Computed values

Q: What does r2SCAN give for WFeSn [F$\bar{4}$3m]?
A: The modulus of elasticity in shear is 84.5 GPa, the Young modulus is 223 GPa, the ν is 0.32, the ρ$_{calc}$ is 11.9 g/cm³, the bulk modulus −V(∂P/∂V) is 203 GPa and the universal anisotropy index A^U is 0.46.

Task: estimate the r2SCAN result for MgIn$_6$Bi [C2/m].
Answer: modulus of elasticity in shear 10.4 GPa, Young modulus 28.5 GPa, ν 0.37, ρ$_{calc}$ 6.67 g/cm³, bulk modulus −V(∂P/∂V) 36.2 GPa and universal anisotropy index A^U 1.1

Task: estimate the r2SCAN+U result for GaWMoO$_6$ [Pc].
Answer: modulus of elasticity in shear 108 GPa, Young modulus 282 GPa, ν 0.30, ρ$_{calc}$ 7.51 g/cm³, bulk modulus −V(∂P/∂V) 240 GPa and universal anisotropy index A^U 1.1

Task: estimate the r2SCAN result for manganese aluminum (MnAl) [Pmma].
Answer: modulus of elasticity in shear 82.0 GPa, Young modulus 190 GPa, ν 0.16, ρ$_{calc}$ 4.87 g/cm³, bulk modulus −V(∂P/∂V) 92.5 GPa and universal anisotropy index A^U 0.33
Experiment gives MnAl (τ (L1_0), P4/mmm) a density of 5.2 g/cm³.